aqueous-phase reaction between CH$_{3}$C(O)OOH and Si(OH)$_{3}$(CH$_{3}$) forming CH$_{3}$COOH and Si(OH)$_{3}$(OCH$_{3}$), 1 molar in pure water, molecules treated as undissociated, explicit solvent omitted; ωB97M-V/C-PCM//B3LYP-D4 (remark: checked against only a few measurements); free energy of reaction ΔG$_{r}$ (T = 25 °C) -330.2 kJ mol⁻¹